Simulation summary

At the r²SCAN level, ScOCl (scandium oxychloride) [Pmmn] shows a mass per unit volume of 2.78 g/cm3, an energy above the lowest-energy combination of other phases of -42 meV/atom and an E$_{coh}$ of 5.99 eV/atom. According to r²SCAN, CaPd$_{3}$ [P6$_{3}$/mmc] (no spin) has a mass per unit volume of 8.65 g/cm3, an E$_{coh}$ of 4.08 eV/atom and an electronic DOS g(E$_{F}$) of 0.973 per eV per atom. According to r²SCAN, filled Re3B-type V$_{3}$PN has a mass per unit volume of 5.99 g/cm3, an energy above the lowest-energy combination of other phases of 17 meV/atom, an E$_{coh}$ of 5.49 eV/atom and an electronic DOS g(E$_{F}$) of 0.63 per eV per atom. According to r²SCAN, Li$_{3}$LaSb$_{2}$ [P-3m1] has a mass per unit volume of 4.80 g/cm3, an energy above the lowest-energy combination of other phases of -29 meV/atom and an E$_{coh}$ of 3.33 eV/atom. At the r²SCAN level, K$_{3}$ZnH$_{5}$ [I4/mcm] shows a mass per unit volume of 2.01 g/cm3, an energy above the lowest-energy combination of other phases of -1 meV/atom and an E$_{coh}$ of 2.06 eV/atom. According to r²SCAN, MgRh$_{2}$Sn$_{3}$ [R3m] has a mass per unit volume of 7.87 g/cm3, an energy above the lowest-energy combination of other phases of 1 meV/atom, an E$_{coh}$ of 4.19 eV/atom and an electronic DOS g(E$_{F}$) of 0.49 per eV per atom. According to r²SCAN, Ni$_{4}$GaGe$_{3}$ [P2$_{1}$/m] has a mass per unit volume of 8.20 g/cm3, an energy above the lowest-energy combination of other phases of 18 meV/atom, an E$_{coh}$ of 4.42 eV/atom and an electronic DOS g(E$_{F}$) of 0.27 per eV per atom. According to r²SCAN, L12 TiPd3 [Pm-3m] has a mass per unit volume of 10.33 g/cm3, an energy above the lowest-energy combination of other phases of 9 meV/atom, an E$_{coh}$ of 4.90 eV/atom and an electronic DOS g(E$_{F}$) of 0.30 per eV per atom. At the r²SCAN level, DyRhSn [P-62m] shows a mass per unit volume of 10.21 g/cm3, an energy above the lowest-energy combination of other phases of -85 meV/atom and an electronic DOS g(E$_{F}$) of 0.61 per eV per atom. Measurements on NaGaO2 (β-NaFeO2 type, Pna21) find a density of 3.91 g/cm³. According to GGA-PBEsol, NaGaO$_{2}$ (sodium gallate) [R-3m] has a mass per unit volume of 5.03 g/cm3. At the r²SCAN level, Ho$_{2}$PtZn [Fm-3m] shows a mass per unit volume of 11.61 g/cm3, an energy above the lowest-energy combination of other phases of 36 meV/atom and an electronic DOS g(E$_{F}$) of 0.43 per eV per atom. In the lab, In2BP3O12 (hexagonal) shows a density of 3.901 g/cm³ (calculated from X-ray cell). According to r²SCAN, In2BP3O12 [P63/m] has a mass per unit volume of 3.84 g/cm3, an energy above the lowest-energy combination of other phases of 11 meV/atom and an E$_{coh}$ of 5.39 eV/atom. According to r²SCAN, TaCo$_{2}$Ni [P4/mmm] has a mass per unit volume of 12.54 g/cm3, an energy above the lowest-energy combination of other phases of 12 meV/atom, an E$_{coh}$ of 5.69 eV/atom and an electronic DOS g(E$_{F}$) of 0.26 per eV per atom. At the r²SCAN level, Rh$_{2}$TiTe$_{4}$ [C2/m] shows a mass per unit volume of 7.63 g/cm3, an energy above the lowest-energy combination of other phases of 38 meV/atom, an E$_{coh}$ of 4.10 eV/atom and an electronic DOS g(E$_{F}$) of 0.29 per eV per atom. At the r²SCAN level, RaRhGe [Pnma] shows a mass per unit volume of 7.64 g/cm3, an energy above the lowest-energy combination of other phases of 52 meV/atom, an E$_{coh}$ of 4.21 eV/atom and an electronic DOS g(E$_{F}$) of 0.25 per eV per atom. According to r²SCAN, GdCoC [P4$_{2}$/mmc] has a mass per unit volume of 8.06 g/cm3, an energy above the lowest-energy combination of other phases of -11 meV/atom, an E$_{coh}$ of 5.74 eV/atom and an electronic DOS g(E$_{F}$) of 0.49 per eV per atom.